ScSeCl7 (space group P1), at the lattice parameters of AlSeCl7 by GW (G0W0@r²SCAN) -> theoretical lowest direct bandgap 5.290 eV
SnCdSe2 (tin cadmium selenide) (space group P3m1), at the lattice parameters of PbCdSe2 by evGW0@r²SCAN -> theoretical lowest direct bandgap 1.476 eV
LiIrGe2O6 (space group R3) by HISS -> theoretical lowest direct bandgap 3.353 eV
Rb2MgH4 (rubidium magnesium hydride) (space group I4/mmm), at the lattice parameters of Cs2MgH4 by LDA -> theoretical lowest direct bandgap 3.241 eV
Sn2PtS3Se3 (space group P3m1), +0.5% uniaxial strain along [1-100] by SCAN+rVV10 -> theoretical lowest direct bandgap 1.412 eV
ZrPt2Se6 (zirconium platinum selenide) (space group C2/m) by r²SCAN+rVV10 -> theoretical lowest direct bandgap 0.847 eV
Pb3STeSe (space group C2/m), +2.4% (100) biaxial strain by r²SCAN -> theoretical lowest direct bandgap 0.779 eV
InSe (indium selenide) (space group C2/m), uniaxial [100] strain of -1% by HISS -> theoretical lowest direct bandgap 2.349 eV; vs experimental value: unstrained InSe (rhombohedral, R3m): smallest direct gap = 1.35 eV
ordered Ba0.25Sr0.75O2 (space group Fmmm), -3% uniaxial deformation along [001], cell otherwise fixed by RS-DDH -> theoretical lowest direct bandgap 5.359 eV
InGaO3 (indium gallium oxide) (space group P61), uniaxial [0001] strain of -1% by r²SCAN -> theoretical lowest direct bandgap 2.582 eV; vs experimental value: unstrained InGaO3 (β-Ga2O3 type, C2/m): band gap = 3.3 eV (approximate)
Mg2Ge5ZnO8 (space group P4mm), at 1.5 GPa by B3LYP -> theoretical lowest direct bandgap 2.439 eV, median optical excitation energy 7.457 eV
Ca2GeS4 (space group P21/m), +2.4% uniaxial strain along [001], other dimensions held by PBEsol -> theoretical lowest direct bandgap 2.057 eV
corundum-type In2O3 (space group R-3c), -4.5% uniaxial deformation along [1-100], cell otherwise fixed by EV93 -> theoretical lowest direct bandgap 1.880 eV; vs experimental value: unstrained In2O3 (cubic, Ia-3): band gap = 2.8 eV (direct)
demicheleite-(Cl) (BiSCl) (space group Pnma) by PBE0@PBE -> theoretical lowest direct bandgap 3.281 eV; vs experimental value: band gap = 1.89 eV (SbSI type)
LaAlTiO5 (lanthanum aluminum titanium oxide) (space group C2/c), +1.5% (001) biaxial strain by HSE06 -> theoretical lowest direct bandgap 5.388 eV, direction-averaged hole mass m_h (harmonic mean) 3.635 mₑ, E_strained − E_unstrained 4.111 meV atom⁻¹, average in-plane stress (tensile positive) 3.807 GPa
RbLaO2 (rubidium lanthanum oxide) (space group R-3m) by GW (G0W0@PBEsol) -> theoretical lowest direct bandgap 4.791 eV